* reaction Hf(CH3O)(MeCp)2(NH)* → Hf(CH3OH)(MeCp)2N* on Hf/N-terminated HfN(100): harmonic transition-state theory on r2SCAN+rVV10//rev-vdW-DF2 (remark: the same calculation in rev-vdW-DF2 missed its lab check on barriers) 200 °C forward rate constant, log10(k/s⁻¹) -15.8, 300 °C forward rate constant, log10(k/s⁻¹) -10.8, 400 °C forward rate constant, log10(k/s⁻¹) -7.2, log10 of the reverse rate constant in s⁻¹ at 300 °C 6.1
* oxygen vacancy (V_O) close to the interface between amorphous ZrO<sub>2</sub> and amorphous Al<sub>2</sub>O<sub>3</sub>, 5.2 Å into the amorphous Al2O3 from interface 1: TASK (remark: one site in one model; a nearby site is lower; a lower state of another sort isn't counted; a lower structure may be missing; the same calculation in HSE06 missed its lab check) ε(+2/0) − E<sub>VBM</sub>, a-ZrO<sub>2</sub> 2.33 eV
* diamond (carbon), substitutional Al atom next to a single vacancy, net spin 1 μB at charge 0 and 2 μB at charge -1: HSE06 + one-dimensional multiphonon theory (remark: from an extrapolated curve; other routes probably dominate; such values missed their lab check badly, and real capture can be far faster) direct multiphonon hole capture cross-section at 300 K, charge state -1 3.8e-24 cm², direct multiphonon hole capture cross-section at 150 K, charge state -1 2.9e-24 cm², direct multiphonon hole capture cross-section at 450 K, charge state -1 1.3e-23 cm², hole capture coefficient C<sub>p</sub> at 300 K by direct multiphonon capture, initial charge state -1 5.7e-17 cm³/s, activation energy of the hole capture cross section near 300 K for charge state -1 0.05 eV
* the aqueous cleavage of the Al-N bond of AlCl2(H2O)-NHAl(OH)2(H2O) (a cluster model of AlN) by HF, 3 further explicit waters, etchant at 1 mol/L, a path on which the metal first binds the new group: ωB97M-V/SMD//B3LYP-D4 (remark: this method missed its lab check; the metal has fewer neighbors than in many solids, so may react far more easily than its film; the metal may hold too few waters; ωB97M-V's barriers on metals are below measured ones; forms with a further bridge, which can be much lower, were left out) ΔG‡ at 25 °C (maximum rise in G from the reactants or any prior minimum) 63.4 kJ mol⁻¹, log10(k<sub>Eyring</sub>/s⁻¹) per bond at 25 °C with 1 mol/L etchant 1.7
* C dangling-bond defect with three C back-bonds near the SiO<sub>2</sub>/diamond(111) interface, 0.9 Å into the diamond from interface 1: DFT-HSE06 (remark: one site in one model; shallow levels aren't counted) stable charge with the Fermi level at the VBM of diamond 0.00 e, stable charge with the Fermi level at the CBM of diamond -1 e
* tetragonal germanium dioxide, Al substitutional on Ge next to a Ga substitutional on Ge, charge -1, spin 1/2, about Cs symmetry, nucleus: O with 2 Ge at 1.86 to 1.87 Å and 1 Al at 1.88 Å, 2.67 Å from the atom with the most spin, mean of 2 alike: r2SCAN on HSE06 geometries (remark: in a test radical the isotropic part was over 25% off the all-electron value) ¹⁷O Fermi contact term -4.86 MHz, anisotropic part b of the ¹⁷O hyperfine interaction (A∥ = a<sub>iso</sub> + 2b) -6.57 MHz
* the first intermediate in the aqueous cleavage of the Ge-N bond of GeF3-NH2 (a cluster model of the oxidised surface of a nitride of Ge) by HF2⁻, 3 further explicit waters, etchant at 1 mol/L, associative path; at this point: adduct: ωB97M-V/SMD//B3LYP-D4 WBI of the Ge–N bond to the leaving group 0.84, IAO-derived charge of the germanium center 1.83 e, q<sub>IAO</sub>(leaving N) -0.96 e, Ge–O Wiberg index for the newly created bond 0.56
* zinc-blende-type AlN alloyed with B and Y at cation fractions of 8.33% and 8.33%, respectively, stress-free, one quasi-random Al40B4Y4N48 cell: r2SCAN+rVV10 average effective coordination number of N 3.6, average length of bonds to N 1.864 Å
* IrAl (space group Pm-3m), Ti on Al's site: PBEsol on r2SCAN geometries (remark: not checked against measurements) dissolution energy of Ti with elemental bulk Ti and Al as reference states 0.15 eV
* Tl-doped GaSb (F-43m, 5.5×10²⁰ cm⁻³, 3.12% of Ga sites substituted), periodic array of neutral dopants, at the undoped r2SCAN+rVV10 lattice, no spin-orbit coupling: TASK on r2SCAN geometries (remark: not checked against measurements) host-band free-carrier density normalised to the dopant density 0.00
* cubic gallium phosphide, Te substitutional on P next to a vacancy on the Ga sublattice, charge -2, atom: Ga with 3 P at 2.35 to 2.36 Å and 1 Te at 2.61 Å, 2.6 Å from the defect: HSE06 ΔSCF on r2SCAN geometries (remark: such values missed their lab check, which had only other elements; one k-point can split like atoms by about 0.3 eV) Ga 2p core-level shift (CLS) referenced to the ideal bulk crystal -0.45 eV
* wurtzite aluminum nitride, C substitutional on N next to a Zr substitutional on Al, charge -1, spin 1/2, about Cs symmetry, nucleus: Al with 4 N at 1.84 to 1.90 Å, 3.22 Å from the atom with the most spin, mean of 2 alike: DFT-HSE06 (remark: the isotropic part lacks core polarization) isotropic hyperfine parameter a for ²⁷Al 46.1 MHz, b(²⁷Al) = (A<sub>∥</sub> − A<sub>iso</sub>)/2 2.17 MHz